Simulation summary

Formula  Space group  Functional  Result
C12H14BiBr5N2  P21/c  r2SCAN+rVV10  principal component of the electric field gradient at the nitrogen site -1.45 ×10²¹ V/m²; electric field gradient asymmetry η at the nitrogen nucleus 0.07; modulus of the nitrogen nuclear quadrupole coupling e²Qq/h 0.717 MHz; highest nuclear quadrupole resonance frequency of nitrogen 0.551 MHz; principal component of the electric field gradient at the bismuth site 26.8 ×10²¹ V/m²; electric field gradient asymmetry η at the bismuth nucleus 0.23
Ce2CdO2Se2  #137  r2SCAN  principal component of the electric field gradient at the cadmium site -4.12 ×10²¹ V/m²; electric field gradient asymmetry η at the cadmium nucleus 0.00; principal component of the electric field gradient at the oxygen site 0.43 ×10²¹ V/m²; electric field gradient asymmetry η at the oxygen nucleus 0.27; modulus of the oxygen nuclear quadrupole coupling e²Qq/h 0.264 MHz; highest nuclear quadrupole resonance frequency of oxygen 0.078 MHz
Ca7Sb3N2  #65  r2SCAN  principal component of the electric field gradient at the nitrogen site -0.98 ×10²¹ V/m²; electric field gradient asymmetry η at the nitrogen nucleus 0.31; modulus of the nitrogen nuclear quadrupole coupling e²Qq/h 0.484 MHz; highest nuclear quadrupole resonance frequency of nitrogen 0.400 MHz
NaAuF5  P-1  r2SCAN  principal component of the electric field gradient at the sodium site 0.63 ×10²¹ V/m²; electric field gradient asymmetry η at the sodium nucleus 0.19; modulus of the sodium nuclear quadrupole coupling e²Qq/h 1.58 MHz; highest nuclear quadrupole resonance frequency of sodium 0.793 MHz
α-ZnP2O6  C2/c  r2SCAN  principal component of the electric field gradient at the zinc site -2.47 ×10²¹ V/m²; electric field gradient asymmetry η at the zinc nucleus 0.03; modulus of the zinc nuclear quadrupole coupling e²Qq/h 7.29 MHz; highest nuclear quadrupole resonance frequency of zinc 2.19 MHz; principal component of the electric field gradient at the phosphorus site -7.42 ×10²¹ V/m²; electric field gradient asymmetry η at the phosphorus nucleus 0.30
La3Zn2Al3  Cmcm  r2SCAN  principal component of the electric field gradient at the zinc site 1.98 ×10²¹ V/m²; electric field gradient asymmetry η at the zinc nucleus 0.05; modulus of the zinc nuclear quadrupole coupling e²Qq/h 5.83 MHz; highest nuclear quadrupole resonance frequency of zinc 1.75 MHz
Rb2NaScSb2  Ibam  r2SCAN+rVV10  principal component of the electric field gradient at the rubidium site -0.96 ×10²¹ V/m²; electric field gradient asymmetry η at the rubidium nucleus 0.67; modulus of the rubidium nuclear quadrupole coupling e²Qq/h 3.09 MHz; highest nuclear quadrupole resonance frequency of rubidium 1.66 MHz; principal component of the electric field gradient at the sodium site -0.78 ×10²¹ V/m²; electric field gradient asymmetry η at the sodium nucleus 0.87
La2Pd3AuAs4  #115  r2SCAN  principal component of the electric field gradient at the lanthanum site -1.93 ×10²¹ V/m²; electric field gradient asymmetry η at the lanthanum nucleus 0.48; modulus of the lanthanum nuclear quadrupole coupling e²Qq/h 9.63 MHz; highest nuclear quadrupole resonance frequency of lanthanum 2.02 MHz
CaSe2O5  Pbcn  r2SCAN  principal component of the electric field gradient at the calcium site 1.13 ×10²¹ V/m²; electric field gradient asymmetry η at the calcium nucleus 0.48; modulus of the calcium nuclear quadrupole coupling e²Qq/h 1.11 MHz; highest nuclear quadrupole resonance frequency of calcium 0.233 MHz; principal component of the electric field gradient at the selenium site -37.1 ×10²¹ V/m²; electric field gradient asymmetry η at the selenium nucleus 0.48
Pb2YNpO6  #14  r2SCAN+U  principal component of the electric field gradient at the lead site -14.1 ×10²¹ V/m²; electric field gradient asymmetry η at the lead nucleus 0.50; principal component of the electric field gradient at the yttrium site -7.26 ×10²¹ V/m²; electric field gradient asymmetry η at the yttrium nucleus 0.91
MgIrSi  #62  r2SCAN  principal component of the electric field gradient at the magnesium site -1.30 ×10²¹ V/m²; electric field gradient asymmetry η at the magnesium nucleus 0.14; modulus of the magnesium nuclear quadrupole coupling e²Qq/h 6.26 MHz; highest nuclear quadrupole resonance frequency of magnesium 1.87 MHz; principal component of the electric field gradient at the silicon site 3.75 ×10²¹ V/m²; electric field gradient asymmetry η at the silicon nucleus 0.33
CsLiThO3  #63  r2SCAN  principal component of the electric field gradient at the cesium site 8.77 ×10²¹ V/m²; electric field gradient asymmetry η at the cesium nucleus 0.36; modulus of the cesium nuclear quadrupole coupling e²Qq/h 0.727 MHz; highest nuclear quadrupole resonance frequency of cesium 0.154 MHz; principal component of the electric field gradient at the lithium site -0.182 ×10²¹ V/m²; electric field gradient asymmetry η at the lithium nucleus 0.61
Y3Mg3AuZn2  #189  r2SCAN  principal component of the electric field gradient at the yttrium site -2.93 ×10²¹ V/m²; electric field gradient asymmetry η at the yttrium nucleus 0.98; principal component of the electric field gradient at the magnesium site -0.16 ×10²¹ V/m²; electric field gradient asymmetry η at the magnesium nucleus 0.93; modulus of the magnesium nuclear quadrupole coupling e²Qq/h 0.756 MHz; highest nuclear quadrupole resonance frequency of magnesium 0.202 MHz
C7H5BrO3  #2  r2SCAN+rVV10  principal component of the electric field gradient at the bromine site 73.8 ×10²¹ V/m²; electric field gradient asymmetry η at the bromine nucleus 0.06; modulus of the bromine nuclear quadrupole coupling e²Qq/h 551 MHz; highest nuclear quadrupole resonance frequency of bromine 276 MHz
Sc2MgN  #63  r2SCAN  principal component of the electric field gradient at the magnesium site 1.48 ×10²¹ V/m²; electric field gradient asymmetry η at the magnesium nucleus 0.44; modulus of the magnesium nuclear quadrupole coupling e²Qq/h 7.11 MHz; highest nuclear quadrupole resonance frequency of magnesium 2.06 MHz; principal component of the electric field gradient at the nitrogen site 0.87 ×10²¹ V/m²; electric field gradient asymmetry η at the nitrogen nucleus 0.72
Fe3Nb(PO4)6  #146  r2SCAN+U  principal component of the electric field gradient at the niobium site 1.20 ×10²¹ V/m²; electric field gradient asymmetry η at the niobium nucleus 0.00; modulus of the niobium nuclear quadrupole coupling e²Qq/h 9.31 MHz; highest nuclear quadrupole resonance frequency of niobium 1.55 MHz
IrPd2Bi4  #12  r2SCAN  principal component of the electric field gradient at the palladium site -4.15 ×10²¹ V/m²; electric field gradient asymmetry η at the palladium nucleus 0.54; modulus of the palladium nuclear quadrupole coupling e²Qq/h 66.2 MHz; highest nuclear quadrupole resonance frequency of palladium 18.9 MHz
2H-niobium(IV) sulfide  -  r2SCAN+rVV10  principal component of the electric field gradient at the niobium site -7.93 ×10²¹ V/m²; electric field gradient asymmetry η at the niobium nucleus 0.10; modulus of the niobium nuclear quadrupole coupling e²Qq/h 61.4 MHz; highest nuclear quadrupole resonance frequency of niobium 10.2 MHz; principal component of the electric field gradient at the sulfur site -3.59 ×10²¹ V/m²; electric field gradient asymmetry η at the sulfur nucleus 0.01
Fr5Rb3F8  R-3m  r2SCAN  principal component of the electric field gradient at the rubidium site 2.04 ×10²¹ V/m²; electric field gradient asymmetry η at the rubidium nucleus 0.87; modulus of the rubidium nuclear quadrupole coupling e²Qq/h 6.59 MHz; highest nuclear quadrupole resonance frequency of rubidium 3.69 MHz
Rb3GaCl6  #36  r2SCAN+rVV10  principal component of the electric field gradient at the gallium site 1.63 ×10²¹ V/m²; electric field gradient asymmetry η at the gallium nucleus 0.94; modulus of the gallium nuclear quadrupole coupling e²Qq/h 6.75 MHz; highest nuclear quadrupole resonance frequency of gallium 3.84 MHz
Hg5I2  #12  r2SCAN+rVV10  principal component of the electric field gradient at the iodine site 48.6 ×10²¹ V/m²; electric field gradient asymmetry η at the iodine nucleus 0.25; modulus of the iodine nuclear quadrupole coupling e²Qq/h 809 MHz; highest nuclear quadrupole resonance frequency of iodine 240 MHz
Ba2Ge2Bi  #127  r2SCAN+rVV10  principal component of the electric field gradient at the barium site 8.81 ×10²¹ V/m²; electric field gradient asymmetry η at the barium nucleus 0.06; modulus of the barium nuclear quadrupole coupling e²Qq/h 50.3 MHz; highest nuclear quadrupole resonance frequency of barium 25.2 MHz; principal component of the electric field gradient at the germanium site -10.5 ×10²¹ V/m²; electric field gradient asymmetry η at the germanium nucleus 0.68
RbCeRhS3  #11  r2SCAN+rVV10  principal component of the electric field gradient at the rubidium site -3.29 ×10²¹ V/m²; electric field gradient asymmetry η at the rubidium nucleus 0.24; modulus of the rubidium nuclear quadrupole coupling e²Qq/h 10.6 MHz; highest nuclear quadrupole resonance frequency of rubidium 5.37 MHz; principal component of the electric field gradient at the rhodium site -6.48 ×10²¹ V/m²; electric field gradient asymmetry η at the rhodium nucleus 0.79
Sc4CuGaAl2  R-3m  r2SCAN  principal component of the electric field gradient at the copper site 0.28 ×10²¹ V/m²; electric field gradient asymmetry η at the copper nucleus 0.00; modulus of the copper nuclear quadrupole coupling e²Qq/h 1.47 MHz; highest nuclear quadrupole resonance frequency of copper 0.736 MHz; principal component of the electric field gradient at the gallium site -0.50 ×10²¹ V/m²; electric field gradient asymmetry η at the gallium nucleus 0.00
Sr2RhPtN  #123  r2SCAN  principal component of the electric field gradient at the strontium site -7.34 ×10²¹ V/m²; electric field gradient asymmetry η at the strontium nucleus 0.11; modulus of the strontium nuclear quadrupole coupling e²Qq/h 54.1 MHz; highest nuclear quadrupole resonance frequency of strontium 9.01 MHz; principal component of the electric field gradient at the rhodium site -16.3 ×10²¹ V/m²; electric field gradient asymmetry η at the rhodium nucleus 0.00
ytterbium diiodide  #164  r2SCAN+rVV10  principal component of the electric field gradient at the ytterbium site -0.101 ×10²¹ V/m²; electric field gradient asymmetry η at the ytterbium nucleus 0.00; principal component of the electric field gradient at the iodine site -0.93 ×10²¹ V/m²; electric field gradient asymmetry η at the iodine nucleus 0.00; modulus of the iodine nuclear quadrupole coupling e²Qq/h 15.4 MHz; highest nuclear quadrupole resonance frequency of iodine 4.63 MHz
RbNaNbCl6  #163  r2SCAN+rVV10  principal component of the electric field gradient at the rubidium site -1.72 ×10²¹ V/m²; electric field gradient asymmetry η at the rubidium nucleus 0.43; modulus of the rubidium nuclear quadrupole coupling e²Qq/h 5.54 MHz; highest nuclear quadrupole resonance frequency of rubidium 2.86 MHz; principal component of the electric field gradient at the sodium site 0.28 ×10²¹ V/m²; electric field gradient asymmetry η at the sodium nucleus 0.26
Au5Zn3In  #193  r2SCAN  principal component of the electric field gradient at the zinc site 3.54 ×10²¹ V/m²; electric field gradient asymmetry η at the zinc nucleus 0.41; modulus of the zinc nuclear quadrupole coupling e²Qq/h 10.4 MHz; highest nuclear quadrupole resonance frequency of zinc 3.04 MHz
Cs2RbVO4  #11  r2SCAN  principal component of the electric field gradient at the rubidium site -6.04 ×10²¹ V/m²; electric field gradient asymmetry η at the rubidium nucleus 0.02; modulus of the rubidium nuclear quadrupole coupling e²Qq/h 19.5 MHz; highest nuclear quadrupole resonance frequency of rubidium 9.74 MHz; principal component of the electric field gradient at the vanadium site -1.21 ×10²¹ V/m²; electric field gradient asymmetry η at the vanadium nucleus 0.60
Cu2TiIn  #194  r2SCAN  principal component of the electric field gradient at the copper site -0.98 ×10²¹ V/m²; electric field gradient asymmetry η at the copper nucleus 0.00; modulus of the copper nuclear quadrupole coupling e²Qq/h 5.20 MHz; highest nuclear quadrupole resonance frequency of copper 2.60 MHz; principal component of the electric field gradient at the titanium site -1.44 ×10²¹ V/m²; electric field gradient asymmetry η at the titanium nucleus 0.00
brannerite cadmium metavanadate  -  r2SCAN  principal component of the electric field gradient at the cadmium site 5.96 ×10²¹ V/m²; electric field gradient asymmetry η at the cadmium nucleus 0.84; principal component of the electric field gradient at the vanadium site 4.82 ×10²¹ V/m²; electric field gradient asymmetry η at the vanadium nucleus 0.42; modulus of the vanadium nuclear quadrupole coupling e²Qq/h 6.06 MHz; highest nuclear quadrupole resonance frequency of vanadium 1.27 MHz
K4LaCe3S8  #166  r2SCAN+rVV10  principal component of the electric field gradient at the lanthanum site 6.04 ×10²¹ V/m²; electric field gradient asymmetry η at the lanthanum nucleus 0.00; modulus of the lanthanum nuclear quadrupole coupling e²Qq/h 30.1 MHz; highest nuclear quadrupole resonance frequency of lanthanum 6.45 MHz